Calculated properties

A Pb atom occupying a Sn lattice site (Pb(Sn)) in tetragonal Pd9Sn2Bi (P4/mmm, #123) (sublattice concentration 1/4) was studied in BEEF-vdW, where its energy of substitution equals 0.8 eV.
Within rVV10, rhombohedral VMn3Te8 (R-3m, #166) is found to have a second-order elastic constant C13 of 20.30 GPa, a second-order elastic constant C33 of 45.97 GPa, a second-order elastic constant C44 of 6.84 GPa, a largest atomic spin magnetic moment of 3.226 μB and a Voigt-Reuss-Hill Poisson ratio ν_VRH of 0.323.
Within HSE06 hybrid DFT, the (001) surface of AuCuSeS3 (P21/m) (7.6 Å film) is found to have an electron affinity (EA) of 4.2 eV.
monoclinic Ta2Se3(010) surface (P21/m, #11) (film 10.1 angstroms in thickness) was studied in r2SCAN meta-GGA, where its ionisation energy equals 4.6 eV.